First-principles data

LAK on r2SCAN geometries run on a-InGaZnO4 at a low density of 4.75 g/cm³, O atom (bonded to 1 In, 1 Ga and 1 Zn at 1.84 to 2.05 Å) (the lower in coupling of 2 such), defect-free, melt-quenched sample 5 (remark: such values missed their lab check; a learned potential made the glass) finished: nuclear quadrupole coupling constant C_Q of ¹⁷O = 4.01 MHz
RPBE at r2SCAN's lattice run on α-quartz silica (P3221, trigonal), defect pair of C incorporated on the Si sublattice and the Cu interstitial (C_{Si}–Cu_{i}), defect charge +2, C1 point symmetry finished: interatomic distance d_C–O from the defect C, averaged over 3 adjacent O atoms = 1.297 Å
PBEsol ΔSCF on r2SCAN+rVV10 geometries run on (110) surface of molybdenum with a 2×1 superstructure of oxygen in threefold hollows at half-monolayer coverage, surface O atom (bonded to 3 Mo, and to Ta of the adsorbate; 0.1 Å above the adsorbate-free surface's top heavy atom; one of 2 alike) beside reacted TaCl5 (split into Cl4Ta (on Mo and O) and Cl (on Mo)), θ = 0.89 nm⁻² (remark: its lab check passed, but had no case like this; other products may be lower) finished: O 1s binding energy (referenced to the Fermi level, calibrated to one measured line) = 531.40 eV
CCSD(T)//ωB97X-D3(BJ) run on the gas-phase dissociative electron attachment e⁻ + C2H2 → CH⁻ + CH, parent molecule: acetylene (remark: not checked against measurements) finished: 0 K thermochemical limit for the reaction = 8.58 eV
DD-PBE0 on r2SCAN geometries run on additional cobalt atom in the amorphous InGaZnO4 matrix, in charge state +2, mean value across supercells (remark: not checked against measurements; a learned potential made the glass; an electronic state is unsure) finished: Em for migration 10 Å away from the lowest-energy site = 2.23 eV
rev-vdW-DF2//r2SCAN+rVV10 run on β-ZrF4(-111) slab, reaction Zr* + 4 F* + 2 Sn(acac)2(g) → Zr vacancy + ZrF2(acac)2(g) + 2 SnF(acac)(g) at a top Zr atom (originally bonded to 6 F), 1.80 nm^2 surface supercell (remark: r2SCAN+rVV10 missed its lab check on which materials etch) finished: overall energy of reaction per atom etched = 1.26 eV
B3LYP-D4/C-PCM run on intermediate in the aqueous cleavage of the Ge-Ge bond of GeF3-GeH3 (a cluster model of germanium) by HF, 3 further explicit waters, etchant at 1 mol/L, associative path; at this point: adduct finished: r(Ge–Ge_leaving) = 2.443 Å
RPBE ΔSCF on r2SCAN+rVV10 geometries run on clean NiAl(110) slab, surface Ni atom (bonded to 6 Al and 4 Ni, and to C of the adsorbate; level with the adsorbate-free surface's top heavy atom) beside reacted CF3 (split into CF2 (on Ni) and F (on Al)), θ = 1.08 nm⁻² (remark: its lab check passed, but had no case like this; other products may be lower) finished: Ni 2p3/2 binding energy (referenced to the Fermi level, calibrated to one measured line) = 853.54 eV, ΔBE(Ni 2p3/2) vs. the substrate peak = 0.67 eV
PBEsol (partly with r2SCAN force constants) + T-matrix and Boltzmann transport run on ZB indium phosphide, O incorporated on the P sublattice (OP), q = -1, no scattering by free electrons or holes (remark: the same calculation in r2SCAN missed its lab check on dopants that give free carriers; the defect's scattering is probably a little low; from a small supercell, whose images affect the defect strongly) finished: κ_lat(300 K) at a defect concentration of 1×10¹⁷ cm⁻³ = 51.0 W/mK, κL at 300 K with 1 × 10¹⁸ defects/cm³ = 50.1 W/mK, lattice thermal conductivity at 300 K for a defect concentration of 1 × 10¹⁹ cm⁻³ = 43.2 W/mK, lattice thermal conductivity at 300 K for a defect concentration of 1 × 10²⁰ cm⁻³ = 25.5 W/mK, lattice thermal conductivity at 300 K for a defect concentration of 1 × 10²¹ cm⁻³ = 11.9 W/mK
r2SCAN on HSE06 geometries run on sinoite (disilicon dinitride oxide), defect pair of B incorporated on the Si sublattice and a vacant N site (BSi–VN), charge -1, spin 1/2, about C1 symmetry, nucleus: Si with 1 O at 1.65 Å, 2 N at 1.74 to 1.77 Å and 1 Si at 2.48 Å, 3.43 Å from the atom with the most spin (remark: this charge is never the stable one) finished: atomic spin population (Voronoi partitioning) = 0.165 electrons
ωB97M-V//ωB97X-D3(BJ) run on gaseous TiH2⁻, quartet, anion of: titanium dihydride (remark: the doublet is spin-contaminated, so the true gap may differ much; a ground state's spin is unsure) finished: change in electronic energy from quartet to doublet = 0.05 eV
one-shot HSE06 on r2SCAN+rVV10 orbitals and geometries run on unsupported ultrathin film of alpha-phase Ga2O3 (corundum, R-3c) consisting of 10 cation layers parallel to (01-12), indices based on a 5.0 × 5.0 × 13.4 Å unit cell, bare surfaces (remark: this method missed its lab check; the k-mesh can miss a band edge) finished: ionisation energy I from bulk Ev (mean of top and bottom faces) = 8.11 eV
PBEsol ΔSCF on r2SCAN+rVV10 geometries run on (0001)-oriented α-Al2O3 with its surface hydroxylated to 15.3 bridging OH per nm², surface O atom (bonded to H and 2 Al; accepting an H bond from O; level with the surface's top heavy atom; one of 21 alike) finished: oxygen 1s ionisation energy referred to the vacuum level and calibrated against one measured line = 535.90 eV, ΔBE(O 1s) vs. the substrate peak = 1.56 eV
HSE06 on r2SCAN geometries run on InGaZnO4 (R3m) with Si on 25% of the Zn sites (3.1×10²¹ cm⁻³), crystal with Ga and Zn in separate layers, periodic array of neutral dopants, at the undoped r2SCAN lattice, no spin-orbit coupling (remark: not checked against measurements) finished: cell volume times rms matrix element of the dopant potential between conduction states separated by 1.12 Å⁻¹ and lying 2.69 eV from the band edge = 19 eV Å³
rev-vdW-DF2 run on splitting of Nb(CH3)2Cl2* into Nb(CH3)Cl2* and CH3* on the NbSi2(10-12) surface with silicon as the outermost layer (remark: this method missed its lab check; the surface itself rearranges; only an estimate, as no saddle converged) finished: energy barrier for the surface reaction from the adsorbed initial state = 0.02 eV
RPBE run on the coincidence interface of Cu(111) with Al-terminated wurtzite AlN(0001), matched at 13:9 surface cells, rotated by 13.9°, AlN strained by -2.2% and -2.2% (remark: not checked against measurements; an idealized interface) finished: work of separation between the interfacial Cu layer and the rest of the Cu = 1.93 J/m^2
RPBE run on silver at the coincidence-lattice interface of copper (111) with the nitrogen-terminated (0001) face of WC-type TaN, 1 solute per 0.66 nm², 4:3 surface unit cell match, twist angle 30°, TaN strain -0.6% and -0.6% (remark: not checked against measurements; an idealized interface, with no sites tried inside the TaN) finished: segregation energy at the preferred site with respect to the substitutional position in bulk Cu (negative = exothermic) = -0.09 eV
binary-encounter-Bethe (BEB) theory on Hartree-Fock orbitals with an ωB97M-V threshold run on gaseous Te(NH2), name: amidotellurium (remark: not checked against measurements) finished: peak value of the total electron ionisation cross-section Q_ion = 7.99 Å², electron energy at the peak of the ionisation cross section = 58 eV
RPBE//r2SCAN+rVV10 run on bare Cu(111) slab, reaction HfCp2Cl2 → C10H9Cl2Hf* + H* (by C-H scission; HfCp2Cl2 = dichlorobis(cyclopentadienyl)hafnium), simulation cell cross-section 0.88 nm² (remark: r2SCAN+rVV10 missed its lab check on barriers) finished: activation energy from the adsorbed state = 2.51 eV, ΔE‡ relative to the separated reactants = 2.92 eV
transition-state theory on r2SCAN-D4//PBE0-D3(BJ) run on the gas-phase reaction RuCp2 + H2O → RuCp(OH) + CpH (remark: not checked against measurements; the saddle lies below the separated products; the barrier from the reactants' complex may be much higher) finished: log10 of the pseudo-first-order rate constant in s⁻¹ at 100 Pa of co-reactant and 200 °C = -18.1, log10 of the pseudo-first-order rate constant in s⁻¹ at 100 Pa of co-reactant and 300 °C = -13.2, log10 of the pseudo-first-order rate constant in s⁻¹ at 100 Pa of co-reactant and 400 °C = -10.2
PBE0-D3(BJ) on r2SCAN+rVV10 geometries run on La2Si2O7 glass, reaction Si-O + H2O → Si-OH + H-O of one molecule with one Si-O bond, 3 typical bonds, averaged (remark: the same calculation in r2SCAN+rVV10 missed its lab check on reaction energies; a learned potential made the glass; the search is unsure in glasses with a metal; at some sites the attacked bond doesn't fully break) finished: reaction energy relative to the gas-phase molecule and the pristine glass (negative = exothermic) = 0.39 eV
PBEsol run on polar Pca2₁ HfO2 containing Be on 3.12% of cation sites together with compensating O-site vacancies on 1.56% of O sites, (111)-oriented film, ε = +2% (biaxial), one Hf31BeO63 special quasirandom structure, monodomain, x1 along the long cell axis, x3 along P referenced to fluorite (remark: not checked against measurements) finished: elastic stiffness coefficient c44 (Voigt notation) = 78 GPa, elastic stiffness coefficient c55 (Voigt notation) = 55 GPa, elastic stiffness coefficient c66 (Voigt notation) = 96 GPa
r2SCAN-D4//ωB97X-D3(BJ) run on gas-phase dissociative electron attachment e⁻ + Ir(allyl) → Ir⁻ + allyl (remark: not checked against measurements; includes a large, rough spin-orbit shift) finished: 0 K thermochemical limit for the reaction = 1.48 eV
PBE0-D3(BJ)/SMD//B3LYP-D4 with no outer waters run on proton-coupled electron transfer [WO2(OH)(H2O)3]⁺ + e⁻ + H⁺ → [WO(OH)2(H2O)3]⁺ in water (remark: the same calculation in ωB97M-V/SMD missed its lab check; the method's mean absolute error on like measurements is 0.38 V) finished: standard electrode potential vs SHE = -0.30 V